At the r²SCAN+rVV10 level, the short-circuited Pt/o-Hf0.5Zr0.5O2/Pt heterostructure (polar Pca2_1 phase, all layers (111)-oriented) (6 cation planes thick, ordered alloy, fcc Pt strained to fit the film, abrupt single-domain model, polarization counted from cubic fluorite, with Nb in place of all the outermost cations and 1/2 O added for each outermost cation at its top interface, at the bottom electrode) (remark: this method missed its lab check; an electrode reconstructed; rough, as the potential in the film isn't linear; includes any change in the interface's bonding) shows an electron barrier change ΔΦn upon polarization switching (away from the electrode minus toward it) of 0.07 eV and a screening length λ_eff of 0.010 angstrom.
At the PBEsol with a finer k-mesh on r²SCAN+rVV10 geometries level, a shorted capacitor of polar (Pca21) Hf0.5Zr0.5O2 (001) between O-ended IrO2(100) electrodes (8 cation planes thick, ordered alloy, rutile IrO2 strained to fit the film, abrupt single-domain model, polarization counted from cubic fluorite, with 1/2 O added and 1/2 H added for each outermost cation at its top interface, at the bottom electrode) (remark: the same calculation in r2SCAN+rVV10 missed its lab check; sensitive to spin; includes any change in the interface's bonding) shows an electron barrier change ΔΦn upon polarization switching (away from the electrode minus toward it) of 1.83 eV.